Q: What does GGA-PBEsol give for Ra at the Cs position (10-fold site) in Cs3MnI5 in I4/mcm (substituted fraction x = 1/12)?
A: The total spin moment ms of the cell is 19 μB and the maximum spin magnetic moment on a single atom is 4.199 μB.

Q: What does HSE give for Zr at the Bi position in a sheet of Bi2Sb2S3Te3 (substituted fraction x = 1/4) (remark: doubtful)?
A: The total spin moment ms of the cell is 0.000 μB and the maximum spin magnetic moment on a single atom is 0.000 μB.

Task: estimate the SCAN result for Si at the O position in α-lithium oxide (substituted fraction x = 1/16).
Answer: total spin moment ms of the cell 2 μB and maximum spin magnetic moment on a single atom 0.506 μB

Q: What does GGA-PBEsol give for a neutral Ga-site vacancy (6-fold site) in MgZnGa4O8 in R3m (56-atom host supercell)?
A: The total spin moment ms of the cell is 3 μB and the maximum spin magnetic moment on a single atom is 0.468 μB.

Task: estimate the GGA-PBEsol result for Ga at the Hg position (site 2 of 2) in MgCdHgS3 in P3m1 (substituted fraction x = 1/6) (remark: doubtful: the moment doesn't fit the electron count, so bands are partly filled on this k-mesh).
Answer: total spin moment ms of the cell 0.555 μB and maximum spin magnetic moment on a single atom 0.049 μB

Task: estimate the LDA result for In substituting for Pb (site 1 of 2) in NaScPb2O6 in R3 (1 in 6).
Answer: total spin moment ms of the cell 1 μB and maximum spin magnetic moment on a single atom 0.235 μB

Q: What does r²SCAN give for As at the S position in BaAgSF in P4/nmm (substituted fraction x = 1/8) (remark: doubtful)?
A: The total spin moment ms of the cell is 0.333 μB and the maximum spin magnetic moment on a single atom is 0.099 μB.

Task: estimate the SCAN+rVV10 result for Ga at the Ge position in Zr2TiGeO8 in I-4 (substituted fraction x = 1/4).
Answer: total spin moment ms of the cell 0.990 μB and maximum spin magnetic moment on a single atom 0.086 μB

Task: estimate the GGA-PBEsol result for Hg at the Sc position (site 2 of 4) in Sr3Sc4O9 in R3 (substituted fraction x = 1/8).
Answer: total spin moment ms of the cell 1 μB and maximum spin magnetic moment on a single atom 0.152 μB

Task: estimate the r2SCAN+rVV10 result for In substituting for Mg in karrooite (MgTi2O5) in Cmcm (1 in 6).
Answer: total spin moment ms of the cell 1 μB and maximum spin magnetic moment on a single atom 0.077 μB

Task: estimate the mBEEF result for a neutral Y-site vacancy in Ba2YAuO6 in Fm-3m (40-atom host supercell).
Answer: total spin moment ms of the cell 3 μB and maximum spin magnetic moment on a single atom 0.335 μB

Task: estimate the optB88-vdW result for Pd at the Bi position in rhombohedral Ba2BiTaO6 (substituted fraction x = 1/4) (remark: doubtful).
Answer: total spin moment ms of the cell 0.400 μB and maximum spin magnetic moment on a single atom 0.263 μB

Task: estimate the BEEF-vdW result for Fe substituting for Si in CuSiO3 in Pmma (1 in 6) (remark: not the ground state).
Answer: total spin moment ms of the cell 4 μB and maximum spin magnetic moment on a single atom 3.445 μB

Q: What does r2SCAN+rVV10 give for a neutral F-site vacancy in BaCoF6 in R-3m (32-atom host supercell)?
A: The total spin moment ms of the cell is 19 μB and the maximum spin magnetic moment on a single atom is 3.445 μB.

Task: estimate the r2SCAN+rVV10 result for Ag substituting for Hg in Mg3HgZn2Te6 in P3m1 (1 in 4) (remark: doubtful: the moment doesn't fit the electron count, so bands are partly filled on this k-mesh).
Answer: total spin moment ms of the cell 0.556 μB and maximum spin magnetic moment on a single atom 0.089 μB

Task: estimate the r2SCAN+D3(BJ) result for a neutral In-site vacancy in ordered In0.25Ga0.75N in P-4m2 (32-atom host supercell).
Answer: total spin moment ms of the cell 3 μB and maximum spin magnetic moment on a single atom 0.579 μB